[HSE06 on r2SCAN geometries] amorphous InGaZnO_x (In/Ga/Zn molar ratio 1/1/4), Ga atom (bonded to 5 O; to 4 O without the defect; 4.00 Å from the defect) at an O vacancy (charge +2; the missing O was bonded to 1 In and 3 Zn; nearest metals In at 1.6 Å, Zn at 2.5 Å, Zn at 2.5 Å, Zn at 2.7 Å and Ga at 3.0 Å) (remark: such values missed their lab check; a learned potential made the glass): quadrupole coupling C_Q of ⁷¹Ga = 13.9 MHz
[LAK on r2SCAN geometries] a-InGaZnO4 at a low density of 5.53 g/cm³, Ga atom (bonded to 5 O; 3.61 Å from the defect) at interstitial H (charge -1; as a hydroxyl; nearest metals Zn at 2.4 Å, Zn at 2.5 Å, Zn at 2.6 Å, In at 3.3 Å and Ga at 3.4 Å) (remark: such values missed their lab check; a learned potential made the glass; it may ionize in a larger cell; metals trap two of the electrons, and in HSE06 such forms are almost never as stable as charge +1; includes a lasting rearrangement of the glass; the sign means little, as η is near 1): quadrupole coupling C_Q of ⁷¹Ga = 18.4 MHz